formula & symmetry & case & theory & remark & result \\
\hline
Mo$_{2}$W & #164 & under uniaxial strain of +1.2% in the [0001] direction & PBEsol & - & lowest optical phonon at the zone centre (negative if imaginary) 180.5 cm⁻¹ \\
Al$_{2}$LaO$_{6}$Sb & #155 & - & PBEsol & - & density 6.418 g/cm³; mean distance to the nearest neighbour 1.994 Å; lattice constant a 5.333 Å; lattice constant c 12.94 Å; mean distance from the Al site to its 6 nearest neighbours 1.904 Å \\
Co$_{3}$Cu$_{5}$ & #10 & - & SevenNet-0 (machine-learned potential) & without LO-TO splitting & highest zone-center phonon 247 cm-1 \\
t-Se & - & under biaxial strain of +2.4% in the (0001) plane & PBE+D3(BJ) & - & lowest optical phonon at the zone centre (negative if imaginary) 119.6 cm⁻¹ \\
Ag3CuNi2Sn2 & Pm & -1% uniaxial strain along [001] & PBEsol & - & volume 15.5 Å³/atom \\
Cu$_{2}$NiO$_{4}$ & #74 & under biaxial strain of -1% in the (001) plane & PBE & - & volume 10.1 Å³/atom \\
AsGa$_{2}$In$_{4}$P$_{5}$ & #6 & - & PBE & - & calculated band gap 0.32 eV \\
ordered Mg$_{0.4}$Cd$_{0.2}$Zn$_{0.4}$Te & #44 & under biaxial strain of +1.5% in the (010) plane & LDA & - & calculated band gap 1.13 eV \\
C$_{3}$Nb$_{2}$Ta & #8 & - & PET-MAD-S 1.6 (machine-learned potential) & - & shear modulus (Hill average) 82.31 GPa; Young's modulus (Hill average) 220.6 GPa; Poisson's ratio (Hill average) 0.340; longitudinal speed of sound in a polycrystal 5.957 km/s; transverse speed of sound in a polycrystal 2.932 km/s; elastic Debye temperature 432.5 K \\
VSnSe4 & P-3m1 & +2.25% biaxial strain in the (0001) plane, other dimensions held & PBE+D3(BJ) & - & magnetic moment 0.19 μB/atom \\
BiGaSe$_{2}$Te & #160 & - & LDA & - & calculated band gap 0.00 eV \\
ReMo3S5Se3 & P3m1 & (0001) biaxial strain, ε = -0.8% & PBE+D3(BJ) & doubtful: the cells may be in different spin or electronic states, so their differences needn't come from the stated change & density of states within about 0.4 eV of the Fermi level 0.255 states/eV per atom; energy relative to the unstrained cell 2.373 meV/atom \\